DFT results

* MgAl2Se4 (I-42m), (001)-plane biaxial strain: -1.5%: r2SCAN strain energy per atom 3.167 meV per atom, half-trace of the in-plane stress tensor (compression negative) -1.368 GPa
* Pt (Fm-3m), +2.25% biaxial strain in the (111) plane: MEAM (force field) strain energy per atom 14.58 meV per atom, half-trace of the in-plane stress tensor (compression negative) 6.562 GPa
* GaAl5N6 (P3m1), uniaxial strain ∥ [0001]: -2%: PBEsol strain energy per atom 5.524 meV per atom, σ (uniaxial, tension positive) -8.192 GPa
* K4Cu4SeS3 (Imm2), -2.4% biaxial strain in the (010) plane: PET-OMAD-S+D3(BJ) (machine-learned potential) strain energy per atom 12.78 meV per atom, half-trace of the in-plane stress tensor (compression negative) -4.369 GPa
* Mg2SiO4 (Cmc2_1), +2.4% biaxial strain in (001), no Poisson relaxation: MS0 strain energy per atom 11.22 meV per atom, half-trace of the in-plane stress tensor (compression negative) 8.265 GPa
* Si-III, [111] axis strained by +2.4%, remaining dimensions unchanged: r2SCAN strain energy per atom 6.138 meV per atom, σ (uniaxial, tension positive) 4.434 GPa
* Ba3SrTa2O9 (P-3m1), (10-10)-plane biaxial strain: +1.2%: TM strain energy per atom 2.291 meV per atom, half-trace of the in-plane stress tensor (compression negative) 2.126 GPa
* Ga4NP2Sb (P3m1), +1% uniaxial strain along [1-100]: MACE-MPA-0 (machine-learned potential) strain energy per atom 0.264 meV per atom, σ (uniaxial, tension positive) 0.396 GPa
* SrSiO3 (Pm-3m), [110] axis strained by +3%, remaining dimensions unchanged: r2SCAN strain energy per atom 12.47 meV per atom, σ (uniaxial, tension positive) 13.46 GPa
* rhombohedral Sb (R-3m), +1% biaxial strain in (11-20), no Poisson relaxation: LDA strain energy per atom 1.849 meV per atom, half-trace of the in-plane stress tensor (compression negative) 0.982 GPa
* MgCu2SiSe4 (Pmn2_1), shear strain of +4.5% between the [010] and [100] directions: PET-OMat-S (machine-learned potential) strain energy per atom 3.038 meV per atom, τ_shear 0.958 GPa
* L12 MnNi3 (Pm-3m), [110] axis strained by +2%, remaining dimensions unchanged: HSE12s (remark: doubtful) strain energy per atom -165.1 meV per atom, σ (uniaxial, tension positive) -2.624 GPa